{"compound": "CaV2O6", "space_group": "C2/m", "system": "O migration by the vacancy mechanism, charge: -2, path: the easiest", "method": "r2SCAN on a learned potential's paths", "activation energy for migration [eV]": 0.24}
{"compound": "Ho4NiGa12(110) slab", "space_group": "Im-3m, no. 229", "system": "terminated by 2 Ga over Ho2Ga2 and, on the other side, terminated by 2 Ga over Ho2NiGa2", "method": "r²SCAN", "mean specific surface energy [J m-2]": 1.19, "average of the principal surface stresses (mean of both faces, tension positive) [N/m]": 0.7}
{"compound": "antiperovskite SrPt3P(001) slab", "system": "terminated by Pt over 2 Sr and, on the other side, terminated by P over 4 Pt", "method": "r²SCAN", "mean specific surface energy [J m-2]": 1.39, "average of the principal surface stresses (mean of both faces, tension positive) [N/m]": 0.6}
{"compound": "Ba7SnBi2O2", "space_group": "I4/mmm", "system": "(101) surface, ending in half a plane of Ba over BaO", "method": "r2SCAN+rVV10", "outward relaxation of surface Ba atoms relative to the slab center [Å]": -0.24}
{"compound": "BaCa2MgSi2O8", "space_group": "P-3, no. 147", "system": "point defect Vac(Ca), defect formation energy minimized over growth conditions", "method": "r2SCAN with HSE06 band edges", "formation energy E_f of the defect with charge +2 for a Fermi level at the top of the valence band [eV]": 3.52, "formation energy E_f of the defect with charge +1 for a Fermi level at the top of the valence band [eV]": 4.47, "formation energy E_f of the defect with charge 0 for a Fermi level at the top of the valence band [eV]": 4.20, "formation energy E_f of the defect with charge -1 for a Fermi level at the top of the valence band [eV]": 4.58, "formation energy E_f of the defect with charge -2 for a Fermi level at the top of the valence band [eV]": 6.58}
{"compound": "strontium yttrium oxide", "space_group": "Cmcm, no. 63", "system": "point defect O(i)", "method": "r2SCAN with HSE06 band edges", "free-to-bound emission linewidth at room temperature (hole capture in charge state -2) [eV]": 0.67}
{"compound": "GdPt4In(110) slab", "space_group": "F-43m, no. 216", "system": "terminated by 2 Pt over GdPt2In and, on the other side, terminated by GdPt2In over 2 Pt", "method": "r²SCAN", "mean specific surface energy [J m-2]": 1.41, "average of the principal surface stresses (mean of both faces, tension positive) [N/m]": 2.1}
{"compound": "CdGeAsP", "space_group": "Cc, no. 9", "system": "point defect Sb(Ge)", "method": "r2SCAN with HSE06 band edges", "E(0/1+) - E_VBM [eV]": 1.02, "E_CBM - E(0/1+) [eV]": 0.01}
{"compound": "okayamalite (Ca2SiB2O7)", "system": "point defect Vac(Ca), defect formation energy minimized over growth conditions", "method": "r2SCAN with HSE06 band edges", "formation energy for E_F in the middle of the band gap [eV]": 0.36}
{"compound": "rhombohedral aluminum carbide", "system": "point defect C(Al), 6c position, (x, y, z) = (0, 0, 0.13)", "method": "HSE", "E(0/1+) - E_VBM [eV]": 1.92, "E_CBM - E(0/1+) [eV]": 0.24}
{"compound": "Ba4TiRu3O12(01-12) slab", "space_group": "R-3m, no. 166", "system": "terminated by BaO over BaO2", "method": "r²SCAN", "outward relaxation of surface O atoms relative to the slab center [Å]": -0.13, "outward relaxation of surface Ba atoms relative to the slab center [Å]": -0.18}
{"compound": "delta-AuSn", "space_group": "P63/mmc, no. 194", "system": "point defect Vac(Sn)^0, tin-rich environment", "method": "r²SCAN", "formation energy without structural relaxation [eV]": 1.13}